KAgSO₄ (I4̄); r2SCAN; ρ: 3.073 g/cm^3; avg. NN distance rNN: 1.771 angstrom; lattice parameter a: 5.885 angstrom; c: 7.583 angstrom; mean bond length between the K site and its 4 nearest neighbours: 2.654 angstrom
WRuRhPt (Pmmm); r2SCAN; ρ: 16.80 g/cm^3; avg. NN distance rNN: 2.696 angstrom; lattice parameter a: 3.778 angstrom; b: 3.848 angstrom; c: 3.963 angstrom; mean bond length between the W site and its 12 nearest neighbours: 2.732 angstrom
Sc₂TiGeN (P4/mmm); r2SCAN; ρ: 4.794 g/cm^3; avg. NN distance rNN: 2.281 angstrom; lattice parameter a: 4.388 angstrom; c: 4.037 angstrom; mean bond length between the Ge site and its 12 nearest neighbours: 3.022 angstrom
VRe (Pm3̄m); r2SCAN; ρ: 14.29 g/cm^3; avg. NN distance rNN: 2.616 angstrom; lattice parameter a: 3.021 angstrom; mean bond length between the Re site and its 8 nearest neighbours: 2.616 angstrom
Mo₄ZrN₄ (I4/m); PBEsol; ρ: 9.000 g/cm^3; avg. NN distance rNN: 2.148 angstrom; lattice parameter a: 6.804 angstrom; c: 4.233 angstrom; mean bond length between the Mo site and its 5 nearest neighbours: 2.164 angstrom
TaAuPtNi (I-4m2); r2SCAN; ρ: 17.57 g/cm^3; avg. NN distance rNN: 2.718 angstrom; lattice parameter a: 3.844 angstrom; c: 8.080 angstrom; mean bond length between the Au site and its 12 nearest neighbours: 2.765 angstrom
TaNb₂Sb₃ (I4₁md); r2SCAN; ρ: 9.548 g/cm^3; avg. NN distance rNN: 2.792 angstrom; lattice parameter a: 3.724 angstrom; c: 36.72 angstrom; mean bond length between the Sb site and its 6 nearest neighbours: 2.804 angstrom
TiS₂ (P4₂/mnm); r2SCAN; ρ: 3.158 g/cm^3; avg. NN distance rNN: 2.369 angstrom; lattice parameter a: 5.865 angstrom; c: 3.424 angstrom; mean bond length between the S site and its 3 nearest neighbours: 2.416 angstrom [observed: TiS2 (hexagonal, P-3m1): density 3.22 g/cm³]
CaAuAs (P63mc); PBEsol; ρ: 7.958 g/cm^3; avg. NN distance rNN: 2.735 angstrom; lattice parameter a: 4.386 angstrom; c: 7.815 angstrom; mean bond length between the As site and its 3 nearest neighbours: 2.542 angstrom
Ru2Ag (P-6m2); r2SCAN; ρ: 11.61 g/cm^3; avg. NN distance rNN: 2.655 angstrom; lattice parameter a: 2.726 angstrom; c: 13.78 angstrom; mean bond length between the Ag site and its 12 nearest neighbours: 2.807 angstrom
NbRu₃Si₄ (R3); r2SCAN; ρ: 7.726 g/cm^3; avg. NN distance rNN: 2.400 angstrom; lattice parameter a: 6.727 angstrom; c: 8.364 angstrom; mean bond length between the Ru site and its 13 nearest neighbours: 2.733 angstrom
Lu₃LiAl₂ (P4/mmm); r2SCAN; ρ: 7.330 g/cm^3; avg. NN distance rNN: 3.036 angstrom; lattice parameter a: 3.475 angstrom; c: 10.99 angstrom; average distance from the Lu site to its first coordination shell: 3.189 angstrom
TiPtCuAl (F-43m); r2SCAN; ρ: 9.697 g/cm^3; avg. NN distance rNN: 2.647 angstrom; lattice parameter a: 6.113 angstrom; mean bond length between the Pt site and its 8 nearest neighbours: 2.647 angstrom
Zr5Si (Cmmm); r2SCAN; ρ: 6.387 g/cm^3; avg. NN distance rNN: 3.013 angstrom; lattice parameter a: 4.309 angstrom; b: 13.35 angstrom; c: 4.378 angstrom; mean bond length between the Zr site and its 14 nearest neighbours: 3.275 angstrom
InScO₃ (R32); r2SCAN; ρ: 5.636 g/cm^3; avg. NN distance rNN: 2.097 angstrom; lattice parameter a: 5.410 angstrom; c: 14.49 angstrom; mean bond length between the Sc site and its 6 nearest neighbours: 2.134 angstrom
ZrWGe₂Si₂ (P4mm); r2SCAN; ρ: 8.411 g/cm^3; avg. NN distance rNN: 2.664 angstrom; lattice parameter a: 3.293 angstrom; c: 8.675 angstrom; mean bond length between the Zr site and its 10 nearest neighbours: 2.893 angstrom
HfSi₅C₆ (R3); r2SCAN; ρ: 4.862 g/cm^3; avg. NN distance rNN: 1.901 angstrom; lattice parameter a: 5.530 angstrom; c: 15.13 angstrom; mean bond length between the Hf site and its 4 nearest neighbours: 2.147 angstrom
SrAlSi (Cmcm); r2SCAN; ρ: 3.399 g/cm^3; avg. NN distance rNN: 2.859 angstrom; lattice parameter a: 3.967 angstrom; b: 11.72 angstrom; c: 5.998 angstrom; mean bond length between the Sr site and its 17 nearest neighbours: 3.571 angstrom
La5Te (P4/mmm); r2SCAN; ρ: 6.352 g/cm^3; avg. NN distance rNN: 3.548 angstrom; lattice parameter a: 4.036 angstrom; c: 13.19 angstrom; average distance from the La site to its first coordination shell: 3.789 angstrom
HfTi₃Zn₄ (I4/mmm); r2SCAN; ρ: 7.621 g/cm^3; avg. NN distance rNN: 2.780 angstrom; lattice parameter a: 5.852 angstrom; c: 7.426 angstrom; average distance from Ti to its 12 nearest neighbors: 2.829 angstrom; average distance from Hf to its 12 nearest neighbors: 2.829 angstrom
WSTe (P3m1); r2SCAN+rVV10; ρ: 8.842 g/cm^3; avg. NN distance rNN: 2.522 angstrom; lattice parameter a: 3.330 angstrom; c: 13.44 angstrom; mean bond length between the W site and its 3 nearest neighbours: 2.405 angstrom
Hg₂Cu₃S₅ (R3m); r2SCAN; ρ: 6.185 g/cm^3; avg. NN distance rNN: 2.293 angstrom; lattice parameter a: 3.784 angstrom; c: 48.85 angstrom; mean bond length between the Cu site and its 4 nearest neighbours: 2.276 angstrom
Cs2CaI3Cl (Immm); r2SCAN; ρ: 3.679 g/cm^3; avg. NN distance rNN: 3.218 angstrom; lattice parameter a: 5.395 angstrom; b: 6.141 angstrom; c: 19.67 angstrom; mean nearest-neighbor distance dNN(I): 3.132 angstrom
Sr₂Ca₂Mg₂Sb₃As (Cm); HSE06; ρ: 4.023 g/cm^3; avg. NN distance rNN: 2.930 angstrom; lattice parameter a: 17.67 angstrom; b: 4.609 angstrom; c: 7.544 angstrom; conventional unit cell angle β: 90.35 °